DFT results

1. ZnMn₄O₈ (space group R3̄m), (101̄1) surface plane, terminated by O over O and ZnMn₂ and, on the other side, terminated by 2 O over 2 Mn: r2SCAN mean specific surface energy 0.99 J/m², mean surface stress (fxx + fyy)/2 (tension positive) 2.1 N/m
2. Ti3Ni4P4 (space group Pm), (10-1) surface, ending in half a plane of P over Ti and, on the other side, ending in half a plane of P over TiP: r2SCAN mean specific surface energy 2.06 J/m², mean surface stress (fxx + fyy)/2 (tension positive) 1.1 N/m
3. SrAuAl₄Ge₂ (space group R3̄m), (101̄1) surface plane, terminated by Al over Ge and, on the other side, terminated by Sr over Al: r2SCAN mean specific surface energy 1.10 J/m², mean surface stress (fxx + fyy)/2 (tension positive) 0.6 N/m
4. heazlewoodite-type Ni₃Se₂, (112̄0) surface plane, terminated by 2 Se over 2 Ni and, on the other side, terminated by Ni over 2 Ni: r2SCAN mean specific surface energy 1.08 J/m², mean surface stress (fxx + fyy)/2 (tension positive) 0.3 N/m
5. A15 V₃Ir, (110) surface plane, terminated by V over V and Ir and, on the other side, terminated by V over Ir: r2SCAN mean specific surface energy 3.38 J/m², mean surface stress (fxx + fyy)/2 (tension positive) 1.8 N/m
6. B2 MgAg, (111) surface plane, terminated by Ag over Mg and, on the other side, terminated by Mg over Ag: r2SCAN mean specific surface energy 1.12 J/m², mean surface stress (fxx + fyy)/2 (tension positive) 0.6 N/m
7. Y₃Mg₂RhIr₂In (space group Amm2), (010) surface plane, terminated by Ir over Y and, on the other side, terminated by Mg over YRhIn: r2SCAN mean specific surface energy 1.28 J/m², mean surface stress (fxx + fyy)/2 (tension positive) 1.5 N/m
8. Al7C3N3 (space group P63mc), (0001) surface, ending in Al over C: r2SCAN mean specific surface energy 1.16 J/m², mean surface stress (fxx + fyy)/2 (tension positive) 2.7 N/m
9. Hf5Al2C3 (space group R-3m), (10-11) surface, ending in Hf over C, Al, Hf and Hf and, on the other side, ending in Al over Hf, Hf, C, C and Hf: r2SCAN mean specific surface energy 2.26 J/m², mean surface stress (fxx + fyy)/2 (tension positive) 1.7 N/m
10. Hf₄N (space group Pm3̄m), (100) surface plane, terminated by 2 Hf over Hf₂N and, on the other side, terminated by Hf₂N over 2 Hf: r2SCAN mean specific surface energy 1.81 J/m², mean surface stress (fxx + fyy)/2 (tension positive) 3.0 N/m
11. In2AsP (space group P-4m2), (001) surface, ending in half a plane of In over P and, on the other side, ending in half a plane of In over As: r2SCAN+rVV10 mean specific surface energy 0.97 J/m², mean surface stress (fxx + fyy)/2 (tension positive) 0.3 N/m
12. Y2PdSi3 (space group Fmmm), (100) surface, ending in 2 Y over PdSi3 and, on the other side, ending in PdSi3 over 2 Y: r2SCAN mean specific surface energy 1.83 J/m², mean surface stress (fxx + fyy)/2 (tension positive) 0.5 N/m
13. La₅Ni₆In₁₁ (space group Cmmm), (100) surface plane, terminated by Ni over 2 Ni and, on the other side, terminated by LaIn₅ over Ni: r2SCAN mean specific surface energy 1.09 J/m², mean surface stress (fxx + fyy)/2 (tension positive) 1.3 N/m
14. V₇S₈ (space group P1̄), (100) surface plane, terminated by 2 S over V and, on the other side, terminated by 2 S over 4 V, 2 S, 2 S and 2 V: r2SCAN mean specific surface energy 1.13 J/m², mean surface stress (fxx + fyy)/2 (tension positive) 0.5 N/m
15. PbSe3 (space group P21/m), (001) surface, ending in Se over Pb and, on the other side, ending in Se over Se and Se: r2SCAN+rVV10 mean specific surface energy 0.22 J/m², mean surface stress (fxx + fyy)/2 (tension positive) 0.0 N/m
16. Mg₄CuGa (space group I422), (101) surface plane, terminated by a half layer of Mg over Ga and, on the other side, terminated by a half layer of Mg over Mg and Cu: r2SCAN mean specific surface energy 0.98 J/m², mean surface stress (fxx + fyy)/2 (tension positive) 1.1 N/m
17. La₃IrAl₃Si₂ (space group P6̄2m), (112̄0) surface plane, terminated by 2 Al over IrSi₂ and, on the other side, terminated by Al over 2 La: r2SCAN mean specific surface energy 1.08 J/m², mean surface stress (fxx + fyy)/2 (tension positive) 0.9 N/m
18. AgIn3As2Te2 (space group P-4m2), (101) surface, ending in As over In and Te and, on the other side, ending in In over As and Ag: r2SCAN+rVV10 mean specific surface energy 0.65 J/m², mean surface stress (fxx + fyy)/2 (tension positive) 0.4 N/m
19. Sc₃ZrO₆ (space group P2₁/m), (100) surface plane, terminated by Sc over O and, on the other side, terminated by O over O and Zr: r2SCAN mean specific surface energy 1.54 J/m², mean surface stress (fxx + fyy)/2 (tension positive) -0.8 N/m
20. ScV2Ga4 (space group I4/mmm), (110) surface, ending in ScGa2 over Ga and, on the other side, ending in Ga over 2 V: r2SCAN mean specific surface energy 1.61 J/m², mean surface stress (fxx + fyy)/2 (tension positive) 2.0 N/m
21. Sn₄As₃ (space group R3̄m), (101̄1) surface plane, terminated by Sn over As and As and, on the other side, terminated by Sn over As and Sn: r2SCAN+rVV10 mean specific surface energy 0.62 J/m², mean surface stress (fxx + fyy)/2 (tension positive) 0.7 N/m
22. Ca3Ni4Ga4 (space group I-43m), (100) surface, ending in half a plane of Ca over 2 Ni: r2SCAN mean specific surface energy 1.39 J/m², mean surface stress (fxx + fyy)/2 (tension positive) 0.7 N/m